Computed values

1. Zn_Al point defect close to the interface of amorphous Al2O3 on amorphous InGaZnO4, a-Al2O3 side, 2.0 Å from interface 2, site with 4 O nearest neighbors: r2SCAN meta-GGA (remark: one site in one model; shallow levels aren't counted) stable charge state at the VBM of amorphous InGaZnO4 0.00 e, stable charge q with the Fermi energy at the amorphous InGaZnO4 conduction-band edge -1 e
2. an O vacancy with added NH near the interface of amorphous SiO2 on amorphous InGaZnO4, 1.3 Å into the amorphous InGaZnO4 from interface 1: TASK (remark: one site in one model; shallow levels aren't counted; the passivant doesn't stay bonded at the defect; the defect moves or rebonds away from this site; a more oxidized form may be more stable) stable charge state at the VBM of amorphous InGaZnO4 6 e
3. defect complex of C_O and H near the interface of amorphous HfO2 on amorphous InGaZnO4, 3.7 Å from interface 2 on the amorphous InGaZnO4 side: TASK (remark: one site in one model; shallow levels aren't counted; the passivant doesn't stay bonded at the defect; includes a wider rearrangement of the stack; its depth differs with its charge) stable charge state at the VBM of amorphous InGaZnO4 7 e, stable charge q with the Fermi energy at the amorphous InGaZnO4 conduction-band edge 3 e